Relaxed structures from a DFT study of these cases:
- cleavage on the (01-12) plane of TiSi2 (P6222); C40 structure
- the (01-12) surface of TiSi2 (P6222); C40 structure, cut between atomic planes 0.44 Å apart, with 1 Si per cell outermost on one side and 2 Si per cell on the other

They can include metastable forms, forms that only their symmetry keeps from distorting, and reference structures, such as a clean host or a free molecule. Many lattices were held, and may come from another functional. Learned potentials proposed many of the starting structures, and made any amorphous part.

A slab (36 Si and 18 Ti atoms), relaxed in r2SCAN with the first 15 atoms held:
54
Lattice="4.7064 0 0 0 10.4629 0 0 0 29.1" pbc="T T F"
Si 3.493 2.134 12.625
Ti 1.177 9.126 12.611
Si 0 5.142 13.011
Si 1.213 1.109 13.45
Si 3.566 8.051 13.476
Si 2.353 4.018 13.915
Ti 3.53 0.034 14.315
Si 1.14 7.025 14.302
Ti 0 2.992 14.741
Ti 3.53 5.95 15.167
Si 1.14 9.422 15.18
Si 2.353 1.966 15.566
Si 1.213 4.876 16.031
Si 3.566 8.396 16.005
Si 0 0.842 16.47
Si 4.685 2.877 6.327
Ti 2.391 2.067 7.172
Ti 1.295 4.894 7.544
Si 0.136 1.158 8.051
Si 3.657 3.991 8.293
Si 1.118 7.272 8.464
Si 2.204 10.45 8.882
Ti 3.499 6.373 9.195
Si 1.168 2.98 9.263
Ti 4.642 9.35 9.605
Ti 3.52 1.889 10.076
Si 1.137 5.33 10.096
Si 2.326 8.344 10.347
Si 3.589 4.329 10.887
Si 1.178 0.77 10.975
Si 4.688 7.211 11.353
Si 3.505 10.201 11.74
Ti 1.196 3.225 11.782
Ti 2.351 6.176 12.208
Si 3.477 3.854 16.87
Ti 1.175 7.331 16.867
Ti 2.355 10.273 17.28
Ti 1.17 2.772 17.737
Si 3.512 6.25 17.734
Si 4.7 9.256 18.084
Si 3.565 1.685 18.547
Si 1.15 5.184 18.564
Si 2.369 8.145 19.017
Si 1.19 0.616 19.402
Ti 3.556 4.127 19.44
Ti 4.649 7.111 19.861
Si 1.256 2.911 20.305
Ti 3.579 10.054 20.255
Si 2.243 6.109 20.486
Si 3.578 2.051 21.001
Si 1.165 8.983 21.032
Ti 1.29 0.843 21.969
Si 2.938 8.968 22.579
Si 3.629 0.722 22.976

A slab (36 Si and 18 Ti atoms), relaxed in r2SCAN with the first 15 atoms held:
54
Lattice="4.7064 0 0 0 10.4629 0 0 0 29.1" pbc="T T F"
Si 3.493 2.134 12.625
Ti 1.177 9.126 12.611
Si 0 5.142 13.011
Si 1.213 1.109 13.45
Si 3.566 8.051 13.476
Si 2.353 4.018 13.915
Ti 3.53 0.034 14.315
Si 1.14 7.025 14.302
Ti 0 2.992 14.741
Ti 3.53 5.95 15.167
Si 1.14 9.422 15.18
Si 2.353 1.966 15.566
Si 1.213 4.876 16.031
Si 3.566 8.396 16.005
Si 0 0.842 16.47
Si 4.672 2.867 6.33
Ti 2.375 2.066 7.171
Ti 1.286 4.884 7.545
Si 0.12 1.15 8.055
Si 3.65 3.985 8.296
Si 1.11 7.263 8.462
Si 2.208 10.461 8.877
Ti 3.497 6.369 9.198
Si 1.158 2.975 9.267
Ti 4.647 9.349 9.605
Ti 3.513 1.891 10.08
Si 1.135 5.328 10.097
Si 2.327 8.347 10.345
Si 3.586 4.33 10.889
Si 1.174 0.772 10.976
Si 4.688 7.213 11.35
Si 3.502 10.201 11.739
Ti 1.195 3.224 11.785
Ti 2.35 6.18 12.204
Si 3.496 3.831 16.896
Ti 1.171 7.316 16.876
Ti 2.359 10.296 17.291
Si 3.516 6.217 17.748
Ti 1.177 2.76 17.757
Si 0.006 9.279 18.107
Si 1.255 5.257 18.418
Si 3.575 1.7 18.626
Si 2.404 8.159 18.908
Si 1.144 0.598 19.407
Ti 3.554 4.18 19.524
Ti 0.035 7.149 19.806
Ti 3.545 9.988 20.349
Si 1.201 2.847 20.369
Si 1.188 5.133 20.753
Si 1.152 9.049 21.04
Si 3.53 2.042 21.097
Si 2.494 7.083 21.055
Ti 1.216 0.852 22.011
Si 3.568 0.641 22.912

A slab (36 Si and 18 Ti atoms), relaxed in r2SCAN with the first 15 atoms held:
54
Lattice="4.7064 0 0 0 10.4629 0 0 0 27.4" pbc="T T F"
Si 0 7.194 11.825
Ti 1.177 3.209 12.225
Si 3.493 10.201 12.212
Ti 2.353 6.168 12.651
Si 3.493 2.134 13.09
Ti 1.177 9.126 13.077
Si 0 5.142 13.476
Si 1.213 1.109 13.915
Si 3.566 8.051 13.942
Si 2.353 4.018 14.381
Ti 3.53 0.034 14.78
Si 1.14 7.025 14.767
Ti 0 2.992 15.206
Ti 3.53 5.95 15.632
Si 1.14 9.422 15.645
Si 3.598 0.046 6.237
Si 0.185 2.021 6.392
Si 3.49 4.814 6.885
Si 2.346 7.053 6.991
Ti 1.271 9.764 7.047
Ti 2.476 2.116 7.552
Ti 1.12 4.943 7.945
Si 3.682 8.701 7.896
Si 0.113 1.036 8.532
Si 1.065 7.391 8.905
Si 3.583 3.918 9.042
Si 2.395 10.358 9.278
Ti 3.497 6.387 9.585
Si 1.182 2.929 9.669
Ti 0.03 9.359 10.107
Ti 3.552 1.838 10.533
Si 1.136 5.312 10.533
Si 2.374 8.297 10.918
Si 1.237 0.761 11.419
Si 3.564 4.294 11.419
Si 2.346 1.97 16.042
Si 3.58 8.388 16.433
Si 1.226 4.853 16.504
Si 0.008 0.857 16.926
Si 3.486 3.851 17.325
Ti 1.185 7.286 17.315
Ti 2.377 10.283 17.72
Ti 1.174 2.761 18.221
Si 3.511 6.234 18.23
Si 0.026 9.231 18.559
Si 3.521 1.702 19.011
Si 1.211 5.188 19.088
Si 2.398 8.195 19.283
Ti 3.622 4.094 19.841
Si 1.22 0.47 19.92
Ti 4.691 7.139 20.345
Ti 3.577 10.001 20.662
Si 2.416 5.794 21.146
Si 2.187 8.036 21.615

A slab (36 Si and 18 Ti atoms), relaxed in r2SCAN with the first 15 atoms held:
54
Lattice="4.7064 0 0 0 10.4629 0 0 0 27.4" pbc="T T F"
Si 0 7.194 11.825
Ti 1.177 3.209 12.225
Si 3.493 10.201 12.212
Ti 2.353 6.168 12.651
Si 3.493 2.134 13.09
Ti 1.177 9.126 13.077
Si 0 5.142 13.476
Si 1.213 1.109 13.915
Si 3.566 8.051 13.942
Si 2.353 4.018 14.381
Ti 3.53 0.034 14.78
Si 1.14 7.025 14.767
Ti 0 2.992 15.206
Ti 3.53 5.95 15.632
Si 1.14 9.422 15.645
Si 3.786 0.294 6.352
Si 0.079 2.707 6.606
Si 3.524 4.796 6.896
Si 2.297 7.107 6.958
Ti 1.31 9.688 7.048
Ti 2.426 2.168 7.532
Si 3.663 8.723 7.919
Ti 1.18 4.958 7.968
Si 0.114 1.033 8.429
Si 1.062 7.406 8.896
Si 3.632 3.892 9.036
Si 2.384 10.379 9.271
Ti 3.511 6.387 9.557
Si 1.178 2.928 9.675
Ti 0.029 9.364 10.13
Ti 3.565 1.83 10.521
Si 1.155 5.311 10.534
Si 2.382 8.296 10.915
Si 1.241 0.764 11.419
Si 3.563 4.296 11.42
Si 2.333 1.969 16.068
Si 1.222 4.851 16.428
Si 3.546 8.404 16.421
Si 4.689 0.872 16.996
Ti 1.176 7.288 17.287
Si 3.519 3.826 17.361
Ti 2.331 10.286 17.821
Si 3.545 6.227 18.161
Ti 1.203 2.748 18.302
Si 4.669 9.241 18.497
Si 1.251 5.234 18.809
Si 3.594 1.749 19.117
Si 2.404 8.07 19.278
Ti 3.581 4.303 19.964
Si 1.084 0.002 20.193
Ti 0.116 7.133 20.236
Ti 3.441 9.726 20.747
Si 1.233 4.741 21.079
Si 2.557 6.78 21.316
